Simulation summary

the reaction CH3C(O)2CHC(CH)O* → CH3C(O)2CHC(C)O* + H* on Rh(100) was studied in harmonic transition-state theory on r2SCAN+rVV10//rev-vdW-DF2 (remark: the same calculation in rev-vdW-DF2 missed its lab check on barriers), where its log10 of the forward rate constant in s⁻¹ (200 °C) equals 7.6, its log10 of the forward rate constant in s⁻¹ (300 °C) equals 8.7, its log10 of the forward rate constant in s⁻¹ (400 °C) equals 9.4 and its log10 of the backward rate constant in s⁻¹ (300 °C, per site at unit coverages) equals 5.8. Within harmonic transition-state theory on optB88-vdW//rev-vdW-DF2, the reaction MoH2(EtCp)2* → MoH2(cyclo[C(CHCH3)CHCHCHCH])(EtCp)* + H* on Mo(110) precovered with 9.1 O per nm² (supercell area of 1.75 nm²) (remark: the same calculation in rev-vdW-DF2 missed its lab check on clean surfaces' barriers; an adsorbate's ring lies on the surface, and has nearly left its metal; may be too fast, as any rise to the separated fragments isn't counted) is found to have a log10 of the forward rate constant in s⁻¹ (200 °C) of 8.4, a log10 of the forward rate constant in s⁻¹ (300 °C) of 9.0 and a log10 of the forward rate constant in s⁻¹ (400 °C) of 9.4. the elementary step Al(CH3)* → CH3* + Al* on an Al-terminated NiAl(100) slab was studied in harmonic transition-state theory on optB88-vdW//rev-vdW-DF2 (remark: the same calculation in rev-vdW-DF2 missed its lab check on barriers; only an estimate, as no saddle converged), where its log10 of the forward rate constant in s⁻¹ (200 °C) equals 3.1, its log10 of the forward rate constant in s⁻¹ (300 °C) equals 4.6, its log10 of the forward rate constant in s⁻¹ (400 °C) equals 5.6 and its log10 of the backward rate constant in s⁻¹ (300 °C, per site at unit coverages) equals 3.0. Within harmonic transition-state theory on optB88-vdW//rev-vdW-DF2, the CH2CHCH2 + O → CH2CHCH + OH reaction with all species adsorbed on Ir(100) (remark: the same calculation in rev-vdW-DF2 missed its lab check on barriers) is found to have a log10 of the forward rate constant in s⁻¹ (200 °C, per site at unit coverages) of 4.0, a log10 of the forward rate constant in s⁻¹ (300 °C, per site at unit coverages) of 5.5, a log10 of the forward rate constant in s⁻¹ (400 °C, per site at unit coverages) of 6.6 and a log10 of the backward rate constant in s⁻¹ (300 °C, per site at unit coverages) of 3.0. Al(CH3)2Cl* → Al(CH3)2* + Cl* on the Al-terminated RuAl(100) surface with 2.5 acac/nm² preadsorbed (1.61 nm² cell, acac: acetylacetonate) was studied in harmonic transition-state theory on rev-vdW-DF2 (remark: this method missed its lab check on clean surfaces' barriers; the saddle has no imaginary mode on a rigid slab; may be too fast, as any rise to the separated fragments isn't counted), where its log10 of the forward rate constant in s⁻¹ (200 °C) equals 0.4, its log10 of the forward rate constant in s⁻¹ (300 °C) equals 2.4 and its log10 of the forward rate constant in s⁻¹ (400 °C) equals 3.8. Within harmonic transition-state theory on RPBE//rev-vdW-DF2, Co(CH2CHCH)* → Co* + CH2CHCH* on the Co/Si-terminated CoSi2(110) surface (remark: the barrier may be far too high, as the top wasn't joined to the reactant; no saddle, as the path falls straight to the products) is found to have a log10 of the forward rate constant in s⁻¹ (200 °C) of 10.0, a log10 of the forward rate constant in s⁻¹ (300 °C) of 10.6, a log10 of the forward rate constant in s⁻¹ (400 °C) of 10.9 and a log10 of the backward rate constant in s⁻¹ (300 °C, per site at unit coverages) of 3.5. Within harmonic transition-state theory on rev-vdW-DF2, SiBr3* → SiBr2* + Br* on the Mo/Si-terminated (110) surface of tetragonal MoSi2 (remark: this method missed its lab check on barriers) is found to have a log10 of the forward rate constant in s⁻¹ (200 °C) of 11.1, a log10 of the forward rate constant in s⁻¹ (300 °C) of 11.3, a log10 of the forward rate constant in s⁻¹ (400 °C) of 11.5 and a log10 of the backward rate constant in s⁻¹ (300 °C, per site at unit coverages) of 7.4. Within harmonic transition-state theory on optB88-vdW//rev-vdW-DF2, the reaction Ti(CH3CH(CH3)O)4* → Ti(CH3CH(CH3)O)3(CH3C(CH3)O)* + H* on Si-terminated C54-TiSi2(111) precovered with 3.3 N(CH3)2 per nm² (1.82 nm² cell) (remark: the same calculation in rev-vdW-DF2 missed its lab check on clean surfaces' barriers; may be too fast, as any rise to the separated fragments isn't counted) is found to have a log10 of the forward rate constant in s⁻¹ (200 °C) of -3.0, a log10 of the forward rate constant in s⁻¹ (300 °C) of -0.1, a log10 of the forward rate constant in s⁻¹ (400 °C) of 2.0 and a log10 of the reaction probability per collision from the gas (300 °C, if the layer doesn't block it) of -8.7.